Calculated properties

a single Ga adatom on Ti(0001) / transition-state theory on PBEsol (remark: the same calculation in r2SCAN+rVV10 missed its lab check on barriers; the program warned about an electronic state) / single-path hopping rate in the most favourable direction at 25 °C 1.1e+11 s⁻¹
V/h-BN free-standing monolayer with a pentagon-heptagon grain boundary, tilt angle 21.8°, homoelemental N-N bonds (one V atom) / RPBE on r2SCAN+rVV10 geometries (remark: the same calculation in r2SCAN+rVV10 missed its lab check) / −ΔE_ads at the most stable site, relative to the free atom 2.75 eV / ETS − E_free atom for penetration through the sheet 0.48 eV / energy relative to an adatom on the pristine sheet at its deepest site -2.47 eV / relative energy of the pass-through transition state (zero: adatom on pristine sheet) 0.76 eV
Si(CH₃)₂(OC(CF₃)(CHC(CF₃)(O)))(ads) on Cu(111) / rev-vdW-DF2 / net adsorbate charge (Bader partitioning of the electron density) -0.78 e / change in work function due to adsorption of one adsorbate per 1.41 nm² 0.05 eV / highest harmonic vibrational frequency of the adsorbate 3079 cm^-1
reaction Ru(CH2CHCHCH2)(PhEt)* → Ru(CH2CHCHCH)(PhEt)* + H* on Ru(0001) precovered with 7.5 O per nm², 1.59 nm² cell, PhEt: ethylbenzene / harmonic transition-state theory on r2SCAN+rVV10//rev-vdW-DF2 (remark: the same calculation in rev-vdW-DF2 missed its lab check on clean surfaces' barriers; the barrier may be far too high, as the path may not begin at the reactant's lowest pose; may be too fast, as any rise to the separated fragments isn't counted) / log10 γ (reaction probability per gas-phase collision with the surface, no blocking by the layer, 300 °C) 0.0
hafnium(IV) silicate (HfSiO₄) in I4₁/amd, vanadium on the Hf site, charge -2, spin 3/2, about C2v symmetry, nucleus: Si with 4 O at 1.60 to 1.64 Å, 3.73 Å from the atom with the most spin, mean of 2 alike / DD-PBE0 on HSE06 geometries / local spin population from Voronoi analysis 0.005 electrons
cubic yttrium sesquioxide in Ia3̄, (Ge_Y + Ge_Y) complex, lowest-energy configuration for each charge state / hybrid DFT (HSE06) (remark: it may have changed its form; not checked against measurements) / ΔEf at +2% biaxial strain in the (001) plane, lowest-energy defect orientation, q = -2, EF = E_VBM -468 meV
amorphous multicomponent oxide with In, Ga and Zn cations in a mole ratio of 2:1:2, O atom (bonded to 2 In and 2 Zn; to 1 In and 2 Zn without the defect; 3.95 Å from the defect) at an O vacancy (charge 0; the missing O was bonded to 2 In and 1 Zn; nearest metals In at 1.9 Å, Zn at 2.3 Å, Zn at 2.6 Å, In at 2.7 Å and Zn at 3.2 Å) / DFT (r2SCAN) (remark: such values missed their lab check; a learned potential made the glass; it may ionize in a larger cell) / C_Q(¹⁷O) 3.04 MHz / electric-field-gradient (EFG) asymmetry η 0.85
RuCl₄(ad) + Al(CH₃CH(CH₂)CH₃)3(ad) → RuCl₃(ad) + Al(CH₃CH(CH₂)CH₃)3Cl(ad) on RuAl(100) (Al-terminated) / r2SCAN+rVV10//rev-vdW-DF2 (remark: this method puts whole depositions too far uphill; a bond is so stretched that an adsorbate may be little more than its pieces) / reaction energy with each species adsorbed separately 0.11 eV
first intermediate in the aqueous cleavage of the Si-N bond of Si(NHSiH3)2F-NHSiH3 (a cluster model of silicon nitride) by water (helped by acetic acid), 3 further explicit waters, etchant at 1 mol/L, associative path; at this point: adduct / B3LYP-D4/C-PCM / r(Si–N_leaving) 1.749 Å / interatomic distance between Si and O in the new bond 1.930 Å / new bond–leaving group bond angle 90 deg
additional O atom in a-Ru₅₀Ti₅₀, in one cell, at the most stable site, with nearby atoms Ti 1.99, Ti 2.04, Ti 2.06, Ti 2.07, Ru 2.15 Å away, without zero-point energy / RPBE on rescaled r2SCAN geometries (remark: not checked against measurements; a learned potential made the glass) / energy change per atom on dissolving from triplet O₂ gas into the most stable site -3.71 eV
(001)-oriented polar orthorhombic Hf₀.₅Zr₀.₅O₂ (space group Pca2_1) between short-circuited titanium-terminated TiN(111) electrodes, 8 cation planes thick, ordered alloy, rock-salt TiN strained to fit the film, abrupt single-domain model, polarization counted from cubic fluorite, with Nb in place of all the outermost cations and 1/2 O added for each outermost cation at its top interface, polarized away from the top interface / PBEsol on r2SCAN+rVV10 geometries (remark: not checked against measurements; the film became distorted at an interface; the reference film became distorted at an interface) / change in the top electron barrier on going from the stoichiometric to the off-stoichiometric interface 0.65 eV
amorphous oxide of Ga and Zn in the atomic ratio 5:1, O atom (bonded to 2 Ga and 1 Zn; 3.10 Å from the defect) at an O vacancy (charge 0; the missing O was bonded to 3 Ga; nearest metals Ga at 1.5 Å, Ga at 1.6 Å, Ga at 2.8 Å, Ga at 3.1 Å and Ga at 3.7 Å) / DFT (r2SCAN) (remark: such values missed their lab check; a learned potential made the glass) / C_Q(¹⁷O) 4.49 MHz / electric-field-gradient (EFG) asymmetry η 0.41
zincblende Ge₀.₅Si₀.₅ in F4̄3m, Pd_Si center, Δμi = 0 for all elements, relative to the elemental phases / hybrid DFT (HSE06) (remark: a hybrid suits this metal reservoir poorly; not checked against measurements) / formation energy at the VBM for charge state +1 0.88 eV
*CH₃CHCHC → *CH₂CHCHC + *H over Ir(100) / harmonic transition-state theory on r2SCAN+rVV10//rev-vdW-DF2 (remark: the same calculation in rev-vdW-DF2 missed its lab check on barriers) / base-10 logarithm of the forward reaction rate constant in s⁻¹ at 200 °C 8.2 / base-10 logarithm of the forward reaction rate constant in s⁻¹ at 300 °C 9.0 / base-10 logarithm of the forward reaction rate constant in s⁻¹ at 400 °C 9.5 / log10 kb (s⁻¹ per site, unit coverages) at 300 °C 5.3
reaction of the silicon oxynitride model cluster Si(NH₂)₃-OSiH₃ with H₃PO₄ and H₃O⁺ in water to break the Si–O bond, extra explicit H2O: 3, etchant: 1 mol/L, preassociated, mechanism: associative / LC-ωPBE-D3(BJ)/SMD//B3LYP-D4 (remark: this method missed its lab check) / relative Gibbs energy of the pre-reactive complex (25 °C, separated reactants as zero) -28.8 kJ/mol / free energy of the Si–O bond-forming transition state TS1 relative to the isolated reactants at 25 °C -10.4 kJ/mol / ΔG of the first intermediate (adduct) vs. separated reactants at 25 °C -110.6 kJ/mol / ΔG(separated reactants → TS2) at 25 °C with 2 H transfers in TS2 -86.8 kJ/mol / ΔG(IM2) relative to isolated reactants (adduct, T = 25 °C) -95.1 kJ/mol / Gibbs free energy of TS3 (Si–O bond formation with H transfer) relative to the separated reactants at 25 °C -82.7 kJ/mol
PbZrO3 in Pbam, interstitial N, with the pure elements as reservoirs / hybrid DFT (HSE06) (remark: a lower state may be missing; not checked against measurements) / formation energy (EF = Eg/2) 3.30 eV / ground-state defect charge for EF − EV = Eg/2 -1 e / formation energy at the VBM for charge state +3 -0.68 eV / formation energy at the VBM for charge state 0 3.54 eV / formation energy at the VBM for charge state -1 5.26 eV
c-boron nitride, (Vac_N + Mg_B) complex, charge +1, spin 1/2, about C3v symmetry, nucleus: B with 4 N at 1.55 to 1.57 Å, 2.56 Å from the atom with the most spin, mean of 3 alike / PBEsol on HSE06 geometries / a_iso(¹¹B) 2.21 MHz / b(¹¹B) (A∥ = a + 2b) 0.64 MHz / local spin population from Voronoi analysis 0.003 electrons
alpha-quartz SiO2 in P3221, interstitial Ir, charge +2, spin 1/2, about C1 symmetry, nucleus: O with 2 Si at 1.61 to 1.62 Å, 3.5 Å from the atom with the most spin / r2SCAN on HSE06 geometries / ¹⁷O quadrupolar coupling constant CQ -5.13 MHz / local spin population from Voronoi analysis 0.010 electrons
amorphous oxide of In and Ga in the atomic ratio 3:1, O atom (bonded to 3 In; to 4 In without the defect; 2.75 Å from the defect) at an O vacancy (charge +2; the missing O was bonded to 4 In; nearest metals In at 2.2 Å, In at 2.4 Å, In at 2.7 Å, In at 2.7 Å and In at 3.3 Å) / LAK on r2SCAN geometries (remark: such values missed their lab check; a learned potential made the glass; includes a lasting rearrangement of the glass) / C_Q(¹⁷O) 3.64 MHz
2H-MoSe2 (P63/mmc) with O on 2.08% of the Se sites (6.7×10²⁰ cm⁻³), bulk layered crystal, periodic array of neutral dopants, at the undoped r2SCAN+rVV10 lattice, no spin-orbit coupling / LAK on r2SCAN+rVV10 geometries (remark: not checked against measurements) / ΔE_VBM (doped minus undoped, host cores aligned) 0.037 eV / unfolded weight at the valence band edge Ev 96 % / oxygen character of the valence band edge 1.3 % / CBM shift upon doping, with host-core alignment 0.029 eV / Bloch spectral weight of the CB edge 90 % / percentage contribution of oxygen to the conduction band minimum (CBM) 0.2 %
protonolysis reaction WH₃F₃(g) + H₂(g) → WH₄F₂(g) + HF(g) / ωB97M-V//ωB97X-D3(BJ) (remark: this method missed its lab check on activation energies; the saddle lies below the separated products) / enthalpic barrier at 298 K from infinitely separated reactants along the singlet reaction path 109.8 kJ/mol
gaseous BMe2(OMe), name: methoxydimethylborane / G0W0@ωB97X-D3(BJ)//ωB97X-D3(BJ) (remark: not checked against measurements) / electron binding energy of occupied level 12, numbered downward from the highest with degenerate levels taken together 22.0 eV / electron binding energy of occupied level 13, numbered downward from the highest with degenerate levels taken together 22.7 eV / electron binding energy of occupied level 14, numbered downward from the highest with degenerate levels taken together 23.1 eV / electron binding energy of occupied level 15, numbered downward from the highest with degenerate levels taken together 31.7 eV
Al3Sc in Pm-3m, Ga on Al's site at the coherent twin boundary on (111), a mirror twin / PBEsol on rescaled r2SCAN geometries (VASP) (remark: not checked against measurements) / segregation energy at the site closest to the fault plane (negative = bound) -0.034 eV
amorphous oxide of In and Ga in the atomic ratio 1:2, Ga atom (bonded to 4 O; 3.26 Å from the defect) at an O vacancy holding two H (charge 0; as two H on metals; the missing O was bonded to 3 Ga; nearest metals Ga at 1.9 Å, Ga at 2.3 Å, Ga at 2.4 Å, Ga at 2.9 Å and Ga at 3.0 Å) / LAK on r2SCAN geometries (remark: such values missed their lab check; a learned potential made the glass; the sign means little, as η is near 1) / NQCC C_Q for Ga-71 22.0 MHz